Q: What does r2SCAN+U shifted to the HSE06 gap give for CoV3Sb2(PO4)6 in P1?
A: The n(589 nm) at 50° from c is 1.61, the index of refraction at 589 nm along a principal axis tilted 53° from b is 1.70 and the RI at 589 nm (vibration direction 21° from a) is 1.78.

Task: estimate the DFT (r2SCAN) result for SrPtSn₂Si in I4mm.
Answer: mean imaginary part of the interband dielectric function from 800 to 2500 nm 35

Q: What does r2SCAN+rVV10 give for Cs₂LaCeS₄ in P3̄m1?
A: The E_hull is 1 meV atom⁻¹, the cohesive energy (E_coh) is 4.97 eV/atom and the mass density is 4.39 g/cm3.

Task: estimate the DFT (r2SCAN) result for Ba₁₀YBi₉O₃₀ in P1̄.
Answer: ΔE_f -2.1 eV/atom

Q: What does hybrid DFT (HSE06) give for ZnSnSbAs in Cc?
A: The calculated band gap E_g is 0.5 eV.

Task: estimate the DFT (r2SCAN) result for CrNi6Pt2 in C2/m.
Answer: ρλ along the worst axis 15.9 ×10⁻¹⁶ Ω m² and spin polarization P of the electric current 9 %

Task: estimate the DFT (r2SCAN) result for VRuP in P6̄2m.
Answer: largest on-site spin moment (sphere-integrated) 1.67 μ_B

Q: What does DFT (r2SCAN) give for Ca₂ScTaO₆ in P2₁/m?
A: The C11 is 269 GPa, the C12 is 90.3 GPa, the C13 is 117 GPa, the C22 is 322 GPa, the C23 is 95.8 GPa and the C33 is 297 GPa.